First-principles data

formula & theory & remark & log₁₀ of the upper-bound high-pressure-limit rate coefficient in s⁻¹ at 200 °C & log₁₀ of the upper-bound high-pressure-limit rate coefficient in s⁻¹ at 300 °C & log₁₀ of the upper-bound high-pressure-limit rate coefficient in s⁻¹ at 400 °C \\
\hline
gas-phase reaction [Ga(OMe)]2 → 2 Ga(OMe) & a collision-limit estimate on r2SCAN-D4//PBE0-D3(BJ) & not checked against measurements & 4.5 & 6.9 & 8.5 \\